DFT results

According to r²SCAN, InRuO$_{4}$ (P2/c, #13) has an average vibrational frequency of the indium atoms of 166 cm⁻¹, an average vibrational frequency of the ruthenium atoms of 267 cm⁻¹ and an average vibrational frequency of the oxygen atoms of 447 cm⁻¹.

At the r2SCAN+U+rVV10 level, MnHfBr$_{6}$ (P$\bar{3}$1c, #163) shows an average vibrational frequency of the manganese atoms of 139 cm⁻¹, an average vibrational frequency of the hafnium atoms of 114 cm⁻¹ and an average vibrational frequency of the bromine atoms of 114 cm⁻¹.

At the r²SCAN level, Y$_{2}$Se$_{2}$S (Cmcm, #63) shows an average vibrational frequency of the yttrium atoms of 136 cm⁻¹, an average vibrational frequency of the selenium atoms of 134 cm⁻¹ and an average vibrational frequency of the sulfur atoms of 245 cm⁻¹.

At the r2SCAN+U level, LiLa4NiO8 (Cmmm) shows an average vibrational frequency of the lithium atoms of 423 cm⁻¹, an average vibrational frequency of the lanthanum atoms of 135 cm⁻¹, an average vibrational frequency of the nickel atoms of 321 cm⁻¹ and an average vibrational frequency of the oxygen atoms of 358 cm⁻¹.

At the r²SCAN level, KCuGaF$_{6}$ (P2$_{1}$/c, #14) shows an average vibrational frequency of the potassium atoms of 99 cm⁻¹, an average vibrational frequency of the copper atoms of 203 cm⁻¹, an average vibrational frequency of the gallium atoms of 260 cm⁻¹ and an average vibrational frequency of the fluorine atoms of 302 cm⁻¹.

At the r2SCAN+U level, CoSb2O6 (P-31m) shows an average vibrational frequency of the cobalt atoms of 170 cm⁻¹, an average vibrational frequency of the antimony atoms of 240 cm⁻¹ and an average vibrational frequency of the oxygen atoms of 481 cm⁻¹.

According to r²SCAN, BaCaCuO$_{3}$ (C2/m, #12) has an average vibrational frequency of the barium atoms of 114 cm⁻¹, an average vibrational frequency of the calcium atoms of 209 cm⁻¹, an average vibrational frequency of the copper atoms of 221 cm⁻¹ and an average vibrational frequency of the oxygen atoms of 344 cm⁻¹.

At the r2SCAN+rVV10 level, Rb$_{2}$LiVS$_{4}$ (Fddd, #70) shows an average vibrational frequency of the rubidium atoms of 68 cm⁻¹, an average vibrational frequency of the lithium atoms of 365 cm⁻¹, an average vibrational frequency of the vanadium atoms of 320 cm⁻¹ and an average vibrational frequency of the sulfur atoms of 217 cm⁻¹.

At the r2SCAN+U+rVV10 level, FeIrBr$_{6}$ (P$\bar{3}$1c, #163) shows an average vibrational frequency of the iron atoms of 172 cm⁻¹, an average vibrational frequency of the iridium atoms of 145 cm⁻¹ and an average vibrational frequency of the bromine atoms of 132 cm⁻¹.

According to r²SCAN, LiIn(CN$_{2}$)$_{2}$ (Pbcn, #60) has an average vibrational frequency of the lithium atoms of 245 cm⁻¹, an average vibrational frequency of the indium atoms of 154 cm⁻¹, an average vibrational frequency of the carbon atoms of 864 cm⁻¹ and an average vibrational frequency of the nitrogen atoms of 580 cm⁻¹.

At the r2SCAN+rVV10 level, AlSiAsSe (P3m1) shows an average vibrational frequency of the aluminum atoms of 307 cm⁻¹, an average vibrational frequency of the silicon atoms of 328 cm⁻¹, an average vibrational frequency of the arsenic atoms of 164 cm⁻¹ and an average vibrational frequency of the selenium atoms of 150 cm⁻¹.

At the r²SCAN level, Ca$_{3}$NbN$_{3}$ (Cmcm, #63) shows an average vibrational frequency of the calcium atoms of 205 cm⁻¹, an average vibrational frequency of the niobium atoms of 230 cm⁻¹ and an average vibrational frequency of the nitrogen atoms of 415 cm⁻¹.

At the r2SCAN+rVV10 level, CsMnP (P4/nmm, #129) shows an average vibrational frequency of the cesium atoms of 68 cm⁻¹, an average vibrational frequency of the manganese atoms of 171 cm⁻¹ and an average vibrational frequency of the phosphorus atoms of 238 cm⁻¹.

At the r²SCAN level, Ru5Si3 (Pbam) shows an average vibrational frequency of the ruthenium atoms of 184 cm⁻¹ and an average vibrational frequency of the silicon atoms of 295 cm⁻¹.

At the r²SCAN level, CaCuO$_{2}$ (Cmmm, #65) shows an average vibrational frequency of the calcium atoms of 210 cm⁻¹, an average vibrational frequency of the copper atoms of 221 cm⁻¹ and an average vibrational frequency of the oxygen atoms of 379 cm⁻¹.

According to r²SCAN, LuY$_{3}$O$_{6}$ (C2, #5) has an average vibrational frequency of the lutetium atoms of 140 cm⁻¹, an average vibrational frequency of the yttrium atoms of 200 cm⁻¹ and an average vibrational frequency of the oxygen atoms of 408 cm⁻¹.

According to r²SCAN, SrGa$_{3}$(BO$_{3}$)$_{4}$ (R32, #155) has a mean phonon frequency of 507 cm⁻¹, a Debye temperature Θ$_{D}$ based on the mean phonon frequency ⟨ω⟩ of 973 K, a largest phonon DOS gap of 159 cm⁻¹, a zero-point vibrational energy (ZPVE) of 94.4 meV per atom and a c$_{V}$(298 K) of 0.606 kJ/(kg K).

According to r2SCAN+U, Ni$_{2}$SiO$_{4}$ spinel has an average vibrational frequency of the nickel atoms of 237 cm⁻¹, an average vibrational frequency of the silicon atoms of 563 cm⁻¹ and an average vibrational frequency of the oxygen atoms of 511 cm⁻¹.

At the r²SCAN level, Ag$_{6}$CrF$_{12}$ (R$\bar{3}$, #148) shows a mean phonon frequency of 200 cm⁻¹, a Debye temperature Θ$_{D}$ based on the mean phonon frequency ⟨ω⟩ of 384 K, a largest phonon DOS gap of 58 cm⁻¹, a zero-point vibrational energy (ZPVE) of 37.2 meV per atom and a c$_{V}$(298 K) of 0.462 kJ/(kg K).

At the r2SCAN+U level, SrNi(SeO4)2 (R-3) shows an average vibrational frequency of the strontium atoms of 88 cm⁻¹, an average vibrational frequency of the nickel atoms of 214 cm⁻¹, an average vibrational frequency of the selenium atoms of 340 cm⁻¹ and an average vibrational frequency of the oxygen atoms of 453 cm⁻¹.

According to r2SCAN+U, BaNiCr$_{2}$O$_{8}$ (R$\bar{3}$, #148) has an average vibrational frequency of the barium atoms of 82 cm⁻¹, an average vibrational frequency of the nickel atoms of 209 cm⁻¹, an average vibrational frequency of the chromium atoms of 452 cm⁻¹ and an average vibrational frequency of the oxygen atoms of 447 cm⁻¹.

According to r2SCAN+rVV10, Li$_{2}$BeSiTe$_{4}$ (I$\bar{4}$, #82) has an average vibrational frequency of the lithium atoms of 304 cm⁻¹, an average vibrational frequency of the beryllium atoms of 419 cm⁻¹, an average vibrational frequency of the silicon atoms of 326 cm⁻¹ and an average vibrational frequency of the tellurium atoms of 99 cm⁻¹.

At the r2SCAN+rVV10 level, Ag$_{2}$BeSnTe$_{4}$ (I$\bar{4}$2m, #121) shows a mean phonon frequency of 138 cm⁻¹, a Debye temperature Θ$_{D}$ based on the mean phonon frequency ⟨ω⟩ of 266 K, a largest phonon DOS gap of 192 cm⁻¹, a zero-point vibrational energy (ZPVE) of 25.8 meV per atom and a c$_{V}$(298 K) of 0.221 kJ/(kg K).

At the r2SCAN+U level, weberite-type Ba$_{2}$U$_{2}$O$_{7}$ shows an average vibrational frequency of the barium atoms of 92 cm⁻¹, an average vibrational frequency of the uranium atoms of 151 cm⁻¹ and an average vibrational frequency of the oxygen atoms of 345 cm⁻¹.

At the r2SCAN+rVV10 level, Sc$_{2}$Te$_{3}$ (Immm, #71) shows an average vibrational frequency of the scandium atoms of 178 cm⁻¹ and an average vibrational frequency of the tellurium atoms of 99 cm⁻¹.

According to r²SCAN, V$_{5}$Si$_{3}$ (I4/mcm, #140) has an average vibrational frequency of the vanadium atoms of 247 cm⁻¹ and an average vibrational frequency of the silicon atoms of 349 cm⁻¹.

According to r²SCAN, MgCN2 (R-3m) has an average vibrational frequency of the magnesium atoms of 291 cm⁻¹, an average vibrational frequency of the carbon atoms of 890 cm⁻¹ and an average vibrational frequency of the nitrogen atoms of 605 cm⁻¹.

At the r²SCAN level, TiMo$_{2}$AlC$_{2}$ MAX phase shows an average vibrational frequency of the titanium atoms of 305 cm⁻¹, an average vibrational frequency of the molybdenum atoms of 201 cm⁻¹, an average vibrational frequency of the aluminum atoms of 255 cm⁻¹ and an average vibrational frequency of the carbon atoms of 622 cm⁻¹.

According to r²SCAN, Ba$_{10}$TiRu$_{4}$O$_{20}$ (Fmm2, #42) has a mean phonon frequency of 261 cm⁻¹, a Debye temperature Θ$_{D}$ based on the mean phonon frequency ⟨ω⟩ of 501 K, a largest phonon DOS gap of 0 cm⁻¹, a zero-point vibrational energy (ZPVE) of 48.6 meV per atom and a c$_{V}$(298 K) of 0.348 kJ/(kg K).

At the r2SCAN+rVV10 level, RbBi$_{2}$Br$_{7}$ (P$\bar{1}$, #2) shows an average vibrational frequency of the rubidium atoms of 43 cm⁻¹, an average vibrational frequency of the bismuth atoms of 83 cm⁻¹ and an average vibrational frequency of the bromine atoms of 90 cm⁻¹.

At the r²SCAN level, Sr$_{6}$MnN$_{5}$ (P6$_{3}$/mcm, #193) shows an average vibrational frequency of the strontium atoms of 128 cm⁻¹, an average vibrational frequency of the manganese atoms of 294 cm⁻¹ and an average vibrational frequency of the nitrogen atoms of 357 cm⁻¹.

According to r²SCAN, Heusler Co$_{2}$TiAl (Fm$\bar{3}$m, #225) has an average vibrational frequency of the cobalt atoms of 212 cm⁻¹, an average vibrational frequency of the titanium atoms of 265 cm⁻¹ and an average vibrational frequency of the aluminum atoms of 323 cm⁻¹.